Computed values

According to hybrid DFT (HSE06), CuTiGe (Pnma, orthorhombic) (r2SCAN structure, axes b < a < c) has a ballistic conductance per area (across the (001) plane) of 0.317 ×10¹⁵ S/m², a ballistic conductance per area (across the (100) plane) of 0.438 ×10¹⁵ S/m², a ballistic conductance per area (across the (010) plane) of 0.350 ×10¹⁵ S/m², a ballistic conductance per area (across the (110) plane) of 0.366 ×10¹⁵ S/m², a ballistic conductance per area (across the (101) plane) of 0.413 ×10¹⁵ S/m² and a ballistic conductance per area (across the (011) plane) of 0.341 ×10¹⁵ S/m². According to DFT-PBEsol, Ta5As4 (I4/m, tetragonal) (r2SCAN structure) has a ballistic conductance per area (across the (001) plane) of 0.332 ×10¹⁵ S/m², a ballistic conductance per area (across the (100) plane) of 0.217 ×10¹⁵ S/m², a ballistic conductance per area (across the (110) plane) of 0.215 ×10¹⁵ S/m², a ballistic conductance per area (across the (101) plane) of 0.322 ×10¹⁵ S/m² and a ballistic conductance per area (across the (111) plane) of 0.313 ×10¹⁵ S/m². At the LAK level, Au2Ca (Imma, orthorhombic) (r2SCAN structure, axes a < b < c) shows a ballistic conductance per area (across the (111) plane) of 0.491 ×10¹⁵ S/m². At the LAK level, RhLi4H5 (I4/mmm, tetragonal) (r2SCAN structure) shows a ballistic conductance per area (across the (001) plane) of 0.418 ×10¹⁵ S/m², a ballistic conductance per area (across the (100) plane) of 0.387 ×10¹⁵ S/m², a ballistic conductance per area (across the (110) plane) of 0.361 ×10¹⁵ S/m², a ballistic conductance per area (across the (101) plane) of 0.434 ×10¹⁵ S/m² and a ballistic conductance per area (across the (111) plane) of 0.437 ×10¹⁵ S/m².